DFT results

crystal, case, method, remark, lower principal strain of the bottom electrode to fit the film (positive if tensile) [%], higher principal strain of the bottom electrode to fit the film (positive if tensile) [%], lower principal strain of the top electrode to fit the film (positive if tensile) [%], higher principal strain of the top electrode to fit the film (positive if tensile) [%]
shorted capacitor of tetragonal (P4mm) BaTiO3 (001) on SrO-ended SrRuO3(001) and under SrO-ended SrMoO3(001), "17 cation planes thick, ending in TiO2, cubic perovskite SrRuO3 and cubic perovskite SrMoO3 strained to fit the film, abrupt single-domain model", r2SCAN+rVV10, not checked against measurements, 1.2, 1.2, -0.4, -0.4